- SiHN(C(CH3)(NCH(CH3)2))(CH(CH3)2)* → SiN(C(CH3)(NCH(CH3)2))(CH(CH3)2)* + H* on Ni/Si-terminated NiSi(010) (axes b < a < c): harmonic transition-state theory on optB88-vdW//rev-vdW-DF2 (remark: the same calculation in rev-vdW-DF2 missed its lab check on barriers; the surface itself rearranges) log10 of the backward rate constant in s⁻¹ (300 °C, per site at unit coverages) 4.6
- elimination of one CH3CH(CH2)CH3 ligand from surface-bound Al(CH3CH(CH2)CH3)2(cyclopentadienyl), leaving Al(CH3CH(CH2)CH3)(cyclopentadienyl)* and CH3CH(CH2)CH3* on the Al-terminated (100) face of NiAl: harmonic transition-state theory on RPBE//rev-vdW-DF2 (remark: an adsorbate's ring lies on the surface, and has nearly left its metal) log10 of the backward rate constant in s⁻¹ (300 °C, per site at unit coverages) -2.0
- N2O(ad) → N2(ad) + O(ad) on Cp/Ir(111) (Cp precoverage 1.9 × 10¹⁴ cm⁻²), slab area 1.61 × 10⁻¹⁴ cm² per cell: harmonic transition-state theory on rev-vdW-DF2 (remark: this method missed its lab check on clean surfaces' barriers; the layer has a lower arrangement that the search missed; counts from the reactant's rearranged layer; the top may be too high, as its layer is in a higher form than the reactant's) log10 of the backward rate constant in s⁻¹ (300 °C, per site at unit coverages) -5.6, log10 of the reaction probability per collision from the gas (300 °C, if the layer doesn't block it) 0.0
- H2(ads) → 2 H(ads) on Rh(211) covered with 2.8 CH2CHCH2 nm⁻², slab area 1.07 × 10⁻¹⁴ cm² per cell: harmonic transition-state theory on RPBE//rev-vdW-DF2 (remark: the barrier may be too high, as the path starts above the reactants' lowest state) log10 of the backward rate constant in s⁻¹ (300 °C, per site at unit coverages) 5.8, log10 of the reaction probability per collision from the gas (300 °C, if the layer doesn't block it) -4.7
- decomposition of AlH(CH3)2* to Al(CH3)2* + H* on the Al/Ir termination of IrAl(110) in the presence of preadsorbed aluminum (3.9 atoms/nm²), slab area 1.02 × 10⁻¹⁴ cm² per cell: harmonic transition-state theory on optB88-vdW//rev-vdW-DF2 (remark: the same calculation in rev-vdW-DF2 missed its lab check on clean surfaces' barriers; no saddle was found on the path) log10 of the backward rate constant in s⁻¹ (300 °C, per site at unit coverages) 4.8, log10 of the reaction probability per collision from the gas (300 °C) 0.0
- the reaction CH4* → CH3* + H* on Al/Co-terminated CoAl(110) precovered with 6.6 Al(CH3) per nm², 0.91 nm² cell: harmonic transition-state theory on optB88-vdW//rev-vdW-DF2 (remark: the same calculation in rev-vdW-DF2 missed its lab check on clean surfaces' barriers; the layer rearranges into a higher form than its reference, and a lower one may exist; the barrier may be too high, as the path starts above the reactants' lowest state) log10 of the backward rate constant in s⁻¹ (300 °C, per site at unit coverages) 7.7
- the reaction SiBrI3* → SiI3* + Br* on Si-terminated HfSi(210) (axes b < c < a): harmonic transition-state theory on r2SCAN+rVV10//rev-vdW-DF2 (remark: the same calculation in rev-vdW-DF2 missed its lab check on barriers; an adsorbate has partly split; it probably has a faster way to split; a reactant or product has no intact minimum) log10 of the backward rate constant in s⁻¹ (300 °C, per site at unit coverages) 6.6
- Mo(C6H6)(ads) → Mo(ads) + C6H6(ads) on Mo(321): harmonic transition-state theory on r2SCAN+rVV10//rev-vdW-DF2 (remark: the same calculation in rev-vdW-DF2 missed its lab check on barriers) log10 of the backward rate constant in s⁻¹ (300 °C, per site at unit coverages) 9.6
- NiCl2* + Si* → NiCl* + SiCl* on Ni(111): harmonic transition-state theory on r2SCAN+rVV10//rev-vdW-DF2 (remark: the same calculation in rev-vdW-DF2 missed its lab check on barriers; the saddle is only one stage's, and another may be higher; DFT didn't follow the whole path) log10 of the backward rate constant in s⁻¹ (300 °C, per site at unit coverages) 12.5
- the reaction Al(EtCp)(CH3)* → Al(CH3)* + (EtCp)* on Al/Ru-terminated RuAl(110): harmonic transition-state theory on rev-vdW-DF2 (remark: this method missed its lab check on barriers) log10 of the backward rate constant in s⁻¹ (300 °C, per site at unit coverages) 8.2
- reaction dmap* → CH3N(CH3)CH2C(CH3)O* + H* on Ni-terminated δ-Ni2Si(100) (axes b < a < c) precovered with 15.3 Si per nm², 1.05 nm² cell, dmap: 1-dimethylamino-2-propoxide: harmonic transition-state theory on RPBE//rev-vdW-DF2 (remark: the surface itself rearranges; a structure isn't fully relaxed) log10 of the backward rate constant in s⁻¹ (300 °C, per site at unit coverages) 0.1
- the reaction ZrCl2* + H* → ZrCl* + HCl* on Al-terminated D023-ZrAl3(110): harmonic transition-state theory on optB88-vdW//rev-vdW-DF2 (remark: the same calculation in rev-vdW-DF2 missed its lab check on barriers) log10 of the backward rate constant in s⁻¹ (300 °C, per site at unit coverages) 12.0
- F atom transfer from adsorbed PF3 to the Al-terminated Ni2Al3(10-11) surface, leaving PF2*: harmonic transition-state theory on optB88-vdW//rev-vdW-DF2 (remark: the same calculation in rev-vdW-DF2 missed its lab check on barriers; no saddle, as the path falls straight to the products; further bonds break past the saddle) log10 of the backward rate constant in s⁻¹ (300 °C, per site at unit coverages) 6.3, log10 of the reaction probability per collision from the gas (300 °C) 0.0
- the reaction Hf(NH3)I2* → Hf(NH3)I* + I* on Hf/N-terminated HfN(100): harmonic transition-state theory on rev-vdW-DF2 (remark: this method missed its lab check on barriers; a lower minimum than the products' lies just after the saddle) log10 of the backward rate constant in s⁻¹ (300 °C, per site at unit coverages) 12.5
- elementary step HCOOH* → CHOH* + O* on the Ru(0001) surface precovered by 3.1 Me-amd nm⁻², 1.59 nm² cell, Me-amd: N,N'-dimethylacetamidinate: harmonic transition-state theory on rev-vdW-DF2 (remark: this method missed its lab check on clean surfaces' barriers; an adsorbed state may be short-lived) log10 of the backward rate constant in s⁻¹ (300 °C, per site at unit coverages) 0.7
- elementary step SiHCl3* → SiHCl2* + Cl* on CoSi(100) (Co/Si termination) precovered with 8.5 Cl nm⁻², slab area 1.17 × 10⁻¹⁴ cm² per cell: harmonic transition-state theory on RPBE//rev-vdW-DF2 (remark: the surface itself rearranges; the layer rearranges into a higher form than its reference, and a lower one may exist; the saddle has no imaginary mode on a rigid slab) log10 of the backward rate constant in s⁻¹ (300 °C, per site at unit coverages) 5.9
- the reaction SiH2Cl2* → SiH2Cl* + Cl* on Si-terminated NbSi2(10-12) precovered with 9.1 Cl per nm², 1.53 nm² cell: harmonic transition-state theory on rev-vdW-DF2 (remark: this method missed its lab check on clean surfaces' barriers; the surface itself rearranges; the layer rearranges into a higher form than its reference, and a lower one may exist; an adsorbed state may be short-lived; the layer has a lower arrangement that the search missed; counts from the reactant's rearranged layer; the top may be too high, as its layer is in a higher form than the reactant's; the search may have missed a lower arrangement of the layer; may include a further rebuilding of the surface; only an estimate, as no saddle converged) log10 of the backward rate constant in s⁻¹ (300 °C, per site at unit coverages) -2.2
- reaction AlH(CH3)2* → AlH(CH3)* + CH3* on Al/Sc-terminated Al3Sc(111) precovered with 2.5 Me-amd per nm², 2.03 nm² cell, Me-amd: N,N'-dimethylacetamidinate: harmonic transition-state theory on RPBE//rev-vdW-DF2 (remark: the barrier may be too high, as the path starts above the reactants' lowest state; the surface itself rearranges; the layer rearranges into a higher form than its reference, and a lower one may exist) log10 of the backward rate constant in s⁻¹ (300 °C, per site at unit coverages) 6.9, log10 of the reaction probability per collision from the gas (300 °C, if the layer doesn't block it) -9.9